Within DFT-r2SCAN, a Ga atom (bonded to 4 O; 3.04 Å from the defect) at interstitial H (charge -1; as a hydroxyl; nearest metals Ga at 2.2 Å, Zn at 2.4 Å, Ga at 2.4 Å, In at 2.9 Å and Ga at 3.0 Å) in amorphous InGaZnO4 (remark: not checked against measurements; a learned potential made the glass; metals trap two of the electrons, and in HSE06 such forms are almost never as stable as charge +1; includes a lasting rearrangement of the glass; without the cell's charged background, about 0.2 eV higher per unit of positive charge; with the core hole its sign may differ) is found to have an initial-state Ga 1s binding-energy shift (relative to its element's mean in the defect-free film) of 0.11 eV and an initial-state Ga 1s binding-energy shift (relative to the same atom without the defect) of 0.13 eV.
Within DFT-r2SCAN, a Ga atom (bonded to 4 O; 3.26 Å from the defect) at an O vacancy (charge +2; the missing O was bonded to 1 Ga and 2 Zn; nearest metals Ga at 1.9 Å, Zn at 2.9 Å, Ga at 2.9 Å, Zn at 3.0 Å and Zn at 3.1 Å) in amorphous gallium zinc oxide with an atomic Ga:Zn ratio of 2:1 (remark: not checked against measurements; a learned potential made the glass; without the cell's charged background, about 0.2 eV higher per unit of positive charge; with the core hole its sign may differ) is found to have an initial-state Ga 1s binding-energy shift (relative to its element's mean in the defect-free film) of 0.54 eV and an initial-state Ga 1s binding-energy shift (relative to the same atom without the defect) of -0.15 eV.
Within DFT-r2SCAN, a Ga atom (bonded to 5 O; 3.96 Å from the defect) at an O vacancy (charge 0; the missing O was bonded to 1 In and 3 Ga; nearest metals In at 1.8 Å, Ga at 1.9 Å, Ga at 2.3 Å, Ga at 2.3 Å and Ga at 3.2 Å) in amorphous indium gallium oxide with an atomic In:Ga ratio of 1:2 (remark: not checked against measurements; a learned potential made the glass; with the core hole its sign may differ) is found to have an initial-state Ga 1s binding-energy shift (relative to its element's mean in the defect-free film) of 0.06 eV and an initial-state Ga 1s binding-energy shift (relative to the same atom without the defect) of 0.01 eV.
A Ga atom (bonded to 4 O; 3.20 Å from the defect) at interstitial H (charge -1; as H on metal; nearest metals In at 1.8 Å, Ga at 2.6 Å, Zn at 2.7 Å, Zn at 2.7 Å and In at 2.7 Å) in amorphous oxide with a metal composition of In:Ga:Zn = 2:1:1 was studied in DFT-r2SCAN (remark: not checked against measurements; a learned potential made the glass; usually not the lowest form at this charge; includes a lasting rearrangement of the glass; without the cell's charged background, about 0.2 eV higher per unit of positive charge; with the core hole its sign may differ), where its initial-state Ga 1s binding-energy shift (relative to its element's mean in the defect-free film) equals 0.06 eV and its initial-state Ga 1s binding-energy shift (relative to the same atom without the defect) equals -0.01 eV.
Within DFT-r2SCAN, a Ga atom (neighbours O at 1.81, 1.83 and 1.88 Å; H at 1.56 Å; nearest metal Ga at 3.02 Å; 1.56 Å from the defect) at an O vacancy holding one H (charge +1; as H on metal; the missing O was bonded to 2 Ga and 1 Zn; nearest metals Ga at 1.7 Å, Zn at 1.9 Å, Ga at 2.1 Å, Ga at 2.9 Å and In at 3.5 Å) in amorphous oxide with a metal composition of In:Ga:Zn = 1:3:2 (remark: not checked against measurements; a learned potential made the glass; without the cell's charged background, about 0.2 eV higher per unit of positive charge; with the core hole its sign may differ) is found to have an initial-state Ga 1s binding-energy shift (relative to its element's mean in the defect-free film) of 0.15 eV and an initial-state Ga 1s binding-energy shift (relative to the same atom without the defect) of 0.35 eV.
A Ga atom (bonded to 4 O; 2.77 Å from the defect) at interstitial H (charge +1; as a hydroxyl; nearest metals Ga at 2.5 Å, Ga at 2.7 Å, In at 2.7 Å, In at 2.7 Å and Ga at 2.8 Å) in amorphous indium gallium oxide with an atomic In:Ga ratio of 1:1 was studied in DFT-r2SCAN (remark: not checked against measurements; a learned potential made the glass; without the cell's charged background, about 0.2 eV higher per unit of positive charge; with the core hole its sign may differ), where its initial-state Ga 1s binding-energy shift (relative to its element's mean in the defect-free film) equals 0.11 eV and its initial-state Ga 1s binding-energy shift (relative to the same atom without the defect) equals 0.04 eV.
A Ga atom (bonded to 6 O; 2.67 Å from the defect) at interstitial H (charge +1; as a hydroxyl; nearest metals Ga at 2.5 Å, Ga at 2.7 Å, Ga at 2.8 Å, Ga at 2.8 Å and Ga at 2.8 Å) in non-crystalline Ga2O3 was studied in DFT-r2SCAN (remark: not checked against measurements; a learned potential made the glass; without the cell's charged background, about 0.2 eV higher per unit of positive charge; with the core hole its sign may differ), where its initial-state Ga 1s binding-energy shift (relative to its element's mean in the defect-free film) equals 0.24 eV and its initial-state Ga 1s binding-energy shift (relative to the same atom without the defect) equals 0.36 eV.
Within DFT-r2SCAN, a Ga atom (bonded to 4 O; 3.77 Å from the defect) at an O vacancy holding two H (charge +2; as one H on metal and a hydroxyl; the missing O was bonded to 3 Ga; nearest metals Ga at 1.8 Å, Ga at 1.9 Å, Ga at 2.2 Å, Ga at 3.4 Å and Ga at 3.7 Å) in amorphous gallium zinc oxide with an atomic Ga:Zn ratio of 5:1 (remark: not checked against measurements; a learned potential made the glass; without the cell's charged background, about 0.2 eV higher per unit of positive charge; with the core hole its sign may differ) is found to have an initial-state Ga 1s binding-energy shift (relative to its element's mean in the defect-free film) of 0.17 eV and an initial-state Ga 1s binding-energy shift (relative to the same atom without the defect) of 0.02 eV.
A Ga atom (neighbours O at 1.81, 1.81 and 1.91 Å; H at 1.60 Å; nearest metal Zn at 2.72 Å; 1.6 Å from the defect) at an O vacancy holding two H (charge 0; as two H on metals; the missing O was bonded to 1 In, 2 Ga and 1 Zn; nearest metals Ga at 1.8 Å, Ga at 2.1 Å, In at 2.1 Å, Zn at 2.6 Å and Zn at 3.6 Å) in amorphous oxide with a metal composition of In:Ga:Zn = 1:2:1 was studied in DFT-r2SCAN (remark: not checked against measurements; a learned potential made the glass; with the core hole its sign may differ), where its initial-state Ga 1s binding-energy shift (relative to its element's mean in the defect-free film) equals 0.21 eV and its initial-state Ga 1s binding-energy shift (relative to the same atom without the defect) equals 0.28 eV.
A Ga atom (bonded to 4 O; 3.15 Å from the defect) at an O vacancy holding two H (charge +2; as one H on metal and a hydroxyl; the missing O was bonded to 3 In; nearest metals In at 2.1 Å, In at 2.5 Å, Zn at 2.8 Å, In at 2.9 Å and Zn at 3.4 Å) in amorphous In-Ga-Zn oxide (In:Ga:Zn = 4:2:3) was studied in DFT-r2SCAN (remark: not checked against measurements; a learned potential made the glass; without the cell's charged background, about 0.2 eV higher per unit of positive charge; with the core hole its sign may differ), where its initial-state Ga 1s binding-energy shift (relative to its element's mean in the defect-free film) equals 0.13 eV and its initial-state Ga 1s binding-energy shift (relative to the same atom without the defect) equals 0.01 eV.